First-principles data

According to r2SCAN+rVV10, BiIn$_2$Sb$_3$ (#187) (remark: doubtful: the cell and its end members may not have kept one structure) has an energy relative to the composition-weighted average of InBi$_2$ and InSb$_2$ in their P6/mmm forms of 1.602 meV atom⁻¹.